DFT results

WC (space group No. 187), WC prototype, isotropic in-plane tensile strain in (10-10), out-of-plane dimension relaxed
functional: r2SCAN
remark: past the first instability in r2SCAN
tension-positive in-plane direct stress along [-12-10] at the highest stress reached: 55.3 GPa
tension-positive in-plane direct stress at right angles to [-12-10] at the highest stress reached: 83.7 GPa
d_min(W–C) at peak stress (neighbor pairs of the unstrained lattice): 2.21 Å
maximum W–C bond length at peak stress (bonds as defined in the unstrained crystal): 2.51 Å